DFT results

[rev-vdW-DF2//r2SCAN+rVV10] bare Mo(110), reaction C4H10O3P* + H2O → BuPO3H2 + OH* at a full inhibitor layer of butylphosphonic acid (bound by BuPO3H2 → PC4H10O3* + ½ H2; 5.9 per nm²), 1.54 nm² cell (remark: r2SCAN+rVV10 missed its lab check on layers' densities and losses; a higher saddle may lie on the way): transition-state energy (relative to the separated reactants) = 0.67 eV
[optB88-vdW//r2SCAN+rVV10] clean Ru(0001), reaction Hf(NMe2)4 → C8H23HfN4* + H* (by C-H scission; Hf(NMe2)4 = tetrakis(dimethylamido)hafnium) at a full inhibitor layer of hexamethyldisilazane (bound by SiMe3(NHSiMe3) → Si2C6H18N* + ½ H2; 1.9 per nm²), in-plane cell area 1.57 nm² (remark: not checked against measurements; other bonds change too): transition-state energy (relative to the separated reactants) = 0.11 eV, activation barrier (from the adsorbed state) = 0.94 eV, shift of the transition-state energy by the inhibitor (inhibited less uninhibited surface, each at its best site) = 2.84 eV, reaction energy (from the separated reactants to the adsorbed products) = -0.68 eV
[r2SCAN+rVV10] amorphous HfO2 with 6.7 OH per nm², reaction [C4H9O3P]H* + Hf(NEtMe)4 → [C4H9O3P]Hf(NEtMe)3* + HNEtMe (Hf(NEtMe)4 = tetrakis(ethylmethylamido)hafnium) at a full inhibitor layer of butylphosphonic acid (bound by BuPO3H2 + OH* → PC4H10O3* + H2O; 3.3 per nm²), less one molecule per cell,, 1.19 nm² cell (remark: not checked against measurements; an unconfirmed saddle; one patch of a glass that a learned potential made): transition-state energy (relative to the separated reactants) = -0.71 eV, activation barrier (from the adsorbed state) = 0.61 eV
[optB88-vdW//r2SCAN+rVV10] NH2/NH-terminated amorphous Si3N4 (4.3 NH2/nm², 4.3 NH/nm²), reaction [C2F3O2]* + Mo(CO)6 → [C2F3O2]Mo(CO)5* + CO at a full inhibitor layer of CF3COOH (bound by CF3COOH + NH2* → C2O2F3* + NH3; 3.4 per nm²), less one molecule per cell,, in-plane cell area 1.16 nm² (remark: not checked against measurements; its edge-sharing tetrahedra may be unusually reactive; one patch of a glass that a learned potential made; the slab has a lower form): transition-state energy (relative to the separated reactants) = 0.64 eV, activation barrier (from the adsorbed state) = 1.48 eV, reaction energy (from the separated reactants to the adsorbed products) = 0.11 eV, reaction energy (from the separated reactants to the separated products) = 0.42 eV